Computed values

At the PBEsol on HSE06 geometries level, Ir on In's site in bixbyite In2O3 [Ia-3] (charge +2, spin 1, on the In site with 6 O at a mean 2.18 Å, about Ci symmetry, nucleus: In with 6 O at 2.10 to 2.37 Å, 3.37 Å from the atom with the most spin, mean of 2 alike) (remark: the isotropic part lacks core polarization) shows a Fermi contact hyperfine parameter a of ¹¹⁵In of 76.4 MHz and a ¹¹⁵In anisotropic HF coupling A_aniso (A∥ = A_iso + 2A_aniso) of 4.43 MHz.
According to HSE06, O on P's site next to a vacancy of In in zinc-blende InP [F-43m] (charge -1, spin 1/2, about Cs symmetry, nucleus: In with 4 P at 2.53 to 2.60 Å, 6.36 Å from the atom with the most spin, mean of 2 alike) (remark: the isotropic part lacks core polarization) has a Fermi contact hyperfine parameter a of ¹¹⁵In of 34.2 MHz and a ¹¹⁵In anisotropic HF coupling A_aniso (A∥ = A_iso + 2A_aniso) of 3.86 MHz.